Crystal & Space group & observed & Functional & Incompressibility [GPa] \\
\hline
orthorhombic B2C2Mg & Cmce, No. 64 & - & r2SCAN meta-GGA & 165 \\
Cd2GeON2 & Cc & - & r2SCAN meta-GGA & 134 \\
orthorhombic B12Os2ReTi8V & Pmmm, No. 47 & - & DFT (PBEsol) & 274 \\
hexagonal HfNb2S3 & P-62m, No. 189 & - & r2SCAN meta-GGA & 177 \\
tetragonal Al4CdMg3Na4S16Zn4 & I-4, No. 82 & - & r2SCAN meta-GGA & 57 \\
hexagonal Fe5Mn3Ti4 & P-6m2, No. 187 & - & r2SCAN meta-GGA & 115 \\
HfNbS & Pnma & - & r2SCAN meta-GGA & 171 \\
Cr23C6-type B6Co23 & - & - & r2SCAN meta-GGA & 232 \\
orthorhombic Si8Ti19 & Cmmm, No. 65 & - & r2SCAN meta-GGA & 138 \\
orthorhombic HfO4Pd & Pnc2, No. 30 & - & r2SCAN meta-GGA & 201 \\
Mn2Fe3Si & P4/nmm & - & r2SCAN meta-GGA & 136 \\
Ruddlesden-Popper Al2La2O7Sr & - & bulk modulus 137 GPa & r2SCAN meta-GGA & 177 \\
orthorhombic InPdSn & Fmmm, No. 69 & - & r2SCAN meta-GGA & 94 \\
cubic copper(I) tetracyanoborate & P-43m, No. 215 & - & r2SCAN meta-GGA & 68 \\
Ca2Pt5Be4 & Fmmm & - & r2SCAN meta-GGA & 120 \\
HfTa2 & I4/mmm & - & r2SCAN meta-GGA & 152 \\
rhombohedral DyP2Sc & R-3m, No. 166 & - & r2SCAN meta-GGA & 97 \\
tetragonal S5Se2TeZn8 & I-4, No. 82 & - & r2SCAN meta-GGA & 70 \\
rhombohedral tellurium trioxide & R32, No. 155 & - & r²SCAN+rVV10 & 146 \\
tetragonal IrNb2Ru2 & I4/mmm, No. 139 & - & r2SCAN meta-GGA & 262 \\
Pa2Si & P6222 & - & r2SCAN meta-GGA & 107 \\
cubic BEr2Ir6 & Fm-3m, No. 225 & - & DFT (PBEsol) & 255 \\
orthorhombic B4MoNi2Ta3 & Amm2, No. 38 & - & r2SCAN meta-GGA & 290 \\
tetragonal PZT 25/75 & I4mm, No. 107 & - & r2SCAN meta-GGA & 81 \\